DFT results

We ran r²SCAN+rVV10 on the reaction [C4H7O2]* + HfCp(NMe2)3 → NMe2* + [C4H7O2]Hf(C5H5)(NMe2)2 (HfCp(NMe2)3 = (cyclopentadienyl)tris(dimethylamido)hafnium) at a full inhibitor layer of butanoic acid (bound by nPrCOOH + OH* → C4H7O2* + H2O; 3.4 per nm²) on non-crystalline SiO2 with 4.1 surface OH groups per square nanometer (1.45 nm² cell) (remark: not checked against measurements; one patch of a glass that a learned potential made; the slab has a lower form) and found that its reaction energy with the products still adsorbed, referenced to the separated reactants is -1.24 eV and its reaction energy from the separated reactants to the separated products is -0.43 eV.
When a Cl atom (bonded to Mo, and to 2 Cu of the surface; one of 2 alike) of intact adsorbed MoCl5 on clean Cu(111) (coverage 1.14 per nm²) is calculated with PBEsol ΔSCF on r²SCAN+rVV10 geometries (remark: its lab check passed, but had no case like this; may include a change of magnetic state), the binding energy Eb of the chlorine 2p3/2 level with respect to the Fermi energy after calibration to one experimental line is 198.55 eV.
When Si–N bond rupture in the Si(OSiH3)3-NHSiH3 cluster model of silicon oxynitride on reaction with H2O in aqueous medium (3 further explicit waters, in pure water, associative path) is calculated with LC-ωPBE-D3(BJ)/SMD//B3LYP-D4 (remark: this method missed its lab check), the fourth transition-state free energy with respect to infinitely separated reactants (silicon–nitrogen bond cleavage, 25 °C) is 27.6 kJ mol⁻¹ and the Gibbs free energy of the product complex relative to the separated reactants at 25 °C is -3.4 kJ mol⁻¹.
We ran ωB97M-V//ωB97X-D3(BJ) on dissociative electron capture by gaseous WOBr2 to give WOBr⁻ and atomic bromine (remark: not checked against measurements; a ground state's spin is unsure) and found that its 0 K thermochemical threshold energy is 2.00 eV.
We ran r²SCAN on wz-AlN with a cation-site B concentration of 16.7% ((0001) film at -3% biaxial strain, one quasi-random Al40B8N48 cell, single domain) (remark: not checked against measurements; linear only in small strains) and found that its piezoelectric tensor component e31 is -0.77 C m⁻², its piezoelectric tensor component e15 is -0.46 C m⁻² and its effective thin-film piezoelectric coefficient e31,f is -0.71 C m⁻².
When the gas-phase abstraction Ru(C2H5)Cp(CO)2 + CH3 → Ru(C2H4)Cp(CO)2 + CH4 is calculated with transition-state theory with Eckart tunneling on ωB97M-V//ωB97X-D3(BJ) (remark: not checked against measurements), the log10 of the reaction efficiency k/k_coll at 100 °C in the high-pressure limit is -9.3, the log10 of the reaction efficiency k/k_coll at 200 °C in the high-pressure limit is -8.4, the log10 of the reaction efficiency k/k_coll at 300 °C in the high-pressure limit is -7.7 and the log10 of the reaction efficiency k/k_coll at 400 °C in the high-pressure limit is -7.2.
We ran rev-vdW-DF2 on the dissociation of SiH3N(C(CH3)(NCH3))(CH3)* into SiH2N(C(CH3)(NCH3))(CH3)* and H* on Ni/Si-terminated NiSi(111) (remark: this method missed its lab check; the barrier may be too low, as DFT didn't follow the whole path; it probably has a faster way to split) and found that its energy barrier for the surface reaction from the adsorbed initial state is 0.10 eV and its ETS relative to the gas-phase reactant is -2.27 eV.
We ran HSE06 ΔSCF on r²SCAN+rVV10 geometries on an Al atom (bonded to 3 Cl, and to 2 O of the surface) of intact adsorbed AlCl3 on bare amorphous InGaZnO4 (coverage 0.86 per nm²) (remark: its lab check passed, but had no case like this; one small patch, and a learned potential made the glass; its calibration, in a metal, may not carry over) and found that its Al 2p3/2 XPS peak position on a binding-energy scale zeroed at the adsorbate-free surface's vacuum level and calibrated with one measured line is 80.73 eV.
We ran HSE06 on Si dangling bond back-bonded to two Si and one O near the Al2O3/Si(001) interface (0.6 Å into the Si from interface 2, the lower (001) face of Si against Al2O3) (remark: one site in one model; this method failed its lab check) and found that its ε(0/-1) − E_VBM, a-Al2O3 is 3.93 eV and its EC − Et (0/-1, a-Al2O3) is 1.51 eV.
When wurtzite Al0.75Sc0.25N with In on 4.17% of the cation sites (stress-free, one quasi-random Al34Sc12In2N48 cell) is calculated with LDA (remark: the same calculation in r2SCAN+rVV10 missed its lab check), the ion-clamped dielectric constant perpendicular to c is 5.24 and the out-of-plane optical dielectric constant (parallel to c) is 5.50.
When the Zr adatom on the mixed Si–Zr termination of C49-phase ZrSi2(001) (ideal cut) is calculated with PBEsol + transition-state theory with r²SCAN vibrations (remark: the same calculation in r2SCAN missed its lab check on pure metals' adatoms; its lowest form is Zr on Si's site plus Si adatom; a lower path may exist; uses lower magnetic states in which it wasn't relaxed; this ideal face wouldn't be stable in equilibrium), the log10 of the single-defect diffusivity in the [100] direction in cm² s⁻¹ at 300 °C is -13.5, the log10 of the surface diffusion coefficient for mass transport times layer thickness, δD_s in cm³/s, at 100 °C along [100] for the stoichiometric crystal is -52.8, the log10 of the surface diffusion coefficient for mass transport times layer thickness, δD_s in cm³/s, at 300 °C along [100] for the stoichiometric crystal is -37.8 and the log10 of the surface diffusion coefficient for mass transport times layer thickness, δD_s in cm³/s, at 400 °C along [100] for the stoichiometric crystal is -33.6.
We ran rev-vdW-DF2 with spin-orbit coupling on a 5-layer stack of MoS2 in AbA BcB CbC AcA CbC stacking (sites lettered from the bottom, anions in capitals) (remark: not checked against measurements) and found that its atom-averaged electrostatic potential of layer 2 minus that of layer 1 (counting from the bottom) is -52.9 mV, its atom-averaged electrostatic potential of layer 3 minus that of layer 2 (counting from the bottom) is 0.1 mV, its atom-averaged electrostatic potential of layer 4 minus that of layer 3 (counting from the bottom) is 61.8 mV and its atom-averaged electrostatic potential of layer 5 minus that of layer 4 (counting from the bottom) is -70.0 mV.
We ran scalar-relativistic r²SCAN on the boron–thallium neutral-atom pair in isolation (lowest electronic state found) and found that its energy gap between the two lowest electronic configurations found at 0.5 Å is 0.79 eV and its energy gap between the two lowest electronic configurations found at 2 Å is 0.62 eV.
When (cyclopentadienyl)tris(dimethylamido)hafnium adsorbed on a full inhibitor layer of diethyl sulfide (bound by Et2S → C2H5S* + C2H5*; 2.7 per nm²), less one molecule per cell, on bare W(110) (1.48 nm² cell, gas at 10 Pa) is calculated with transition-state theory on rev-vdW-DF2//r²SCAN+rVV10 (remark: not checked against measurements; the inhibitors move aside, over an unknown barrier; with estimated vibrations), the log10 θeq of the intact molecule at 250 °C, neglecting reactions is -10.2.
When the reaction BuSH → SH* + C4H9* (BuSH = butanethiol) on H/Co(0001) (θ = 1 ML, fcc hollows) (0.84 nm² cell, gas at 10 Pa) is calculated with transition-state theory on r²SCAN+rVV10 (remark: this method missed its lab check on sticking probabilities; the product can fall back, so it assumes a further step that takes 1 s; with estimated vibrations), the log10 of the net turnover frequency in s⁻¹ at 150 °C, neglecting competing reactions is -26.3, the log10 of the net turnover frequency in s⁻¹ at 250 °C, neglecting competing reactions is -24.0, the log10 of the net turnover frequency in s⁻¹ at 350 °C, neglecting competing reactions is -22.3 and the log10 of the net turnover frequency in s⁻¹ at 450 °C, neglecting competing reactions is -21.1.
We ran a collision-limit estimate on ωB97M(2)//PBE0-D3(BJ) on the gas-phase reaction IrCl → Ir + Cl (remark: not checked against measurements; spin-orbit coupling is treated only roughly) and found that its common logarithm of an upper bound on the high-pressure-limit rate constant in s⁻¹ at 200 °C is -22.0, its common logarithm of an upper bound on the high-pressure-limit rate constant in s⁻¹ at 300 °C is -15.6 and its common logarithm of an upper bound on the high-pressure-limit rate constant in s⁻¹ at 400 °C is -11.0.
When slip by 1/6[11-2] on (111) in SiC (carborundum) [F-43m] (in the glide set, beside an intrinsic fault, as in twinning) is calculated with r²SCAN (remark: not checked against measurements), the γ_usf above the defect-free crystal, relaxed only along the plane normal is 3066 mJ/m², the normalized displacement at the GSFE curve maximum, with atoms relaxed only normal to the fault plane is 0.5, the peak restoring shear stress from the GSFE curve, normal-only relaxation is 54.94 GPa and the total fault energy after complete slip with respect to the perfect lattice (normal relaxation only) is -1.7 mJ/m².
We ran a collision-limit estimate on r²SCAN-D4//PBE0-D3(BJ) on the gas-phase reaction [TaCl5]2 → 2 TaCl5 (remark: not checked against measurements; at the collision or kT/h limit) and found that its common logarithm of an upper bound on the high-pressure-limit rate constant in s⁻¹ at 200 °C is 13.0 and its common logarithm of an upper bound on the high-pressure-limit rate constant in s⁻¹ at 300 °C is 13.1.
When one Au atom on free-standing monolayer h-BN with a single B vacancy, at 4% biaxial tension (where it lands, in a periodic sheet of 71 atoms) is calculated with HSE06+rVV10 on r²SCAN+rVV10 geometries, the top filled electronic level, measured from the vacuum level on the side where the atom sits is -6.24 eV and the LUMO energy referenced to vacuum at the atom-bearing face is -3.81 eV.
When gaseous BH2(CO) (name: carbonyldihydridoboron) is calculated with binary-encounter-Bethe (BEB) theory on Hartree-Fock orbitals with an ωB97M-V threshold (remark: not checked against measurements), the electron-impact total ionization cross section (TICS) at 70 eV is 5.11 Å², the electron-impact total ionization cross section (TICS) at 100 eV is 5.08 Å², the electron-impact total ionization cross section (TICS) at 200 eV is 4.16 Å², the electron-impact total ionization cross section (TICS) at 500 eV is 2.51 Å² and the electron-impact total ionization cross section (TICS) at 1000 eV is 1.54 Å².
We ran HSE06 on intermetallic MgIn [P4/mmm] (r2SCAN structure) and found that its Fermi velocity averaged over the Fermi surface is 16.3 ×10⁵ m/s.
We ran B2GP-PLYP-D3(BJ)//ωB97X-D3(BJ) on the gas-phase dissociative ionization e⁻ + nHexNH2 → CH3CH2CH2CH2CH2 + CH2NH2⁺ + 2 e⁻ (parent molecule: hexylamine) (remark: this method's mean absolute error is over its lab check's limit) and found that its 0 K thermochemical threshold energy is 9.61 eV.
When the initial uptake of bis(ethylcyclopentadienyl)ruthenium after the inhibitor butanal (100 Pa; a layer with a one-molecule gap in each cell wherever it stays) on bare Co(0001) against SiOCH (modelled by methylated amorphous SiO2 with 2.8 Si-CH3 and 1.4 OH per nm²) (precursor at 10 Pa) is calculated with transition-state theory on optB88-vdW//r²SCAN+rVV10 (no better than guessing on published processes) (remark: r2SCAN+rVV10 missed its lab check on sticking probabilities; first steps on ideal surfaces, not a film's selectivity; one patch of a glass that a learned potential made; the slab may have a lower form; this approach missed its lab check on selectivity; uptake on Co(0001) is rough; uptake on SiOCH may be too high), the log10 of the relative uptake rate on Co(0001) versus SiOCH at 250 °C is 0.8 and the log10 of the relative uptake rate on Co(0001) versus SiOCH at 350 °C is -0.1.
We ran transition-state theory on rev-vdW-DF2 on Cu adatom on bare TiN(111), Ti-terminated (remark: the same calculation in r2SCAN+rVV10 missed its lab check on barriers; the program warned about an electronic state) and found that its surface-diffusion hop rate per path, lowest-barrier direction, 25 °C is 1.7e+10 s⁻¹ and its surface-diffusion hop rate per path, lowest-barrier direction, 100 °C is 4.3e+10 s⁻¹.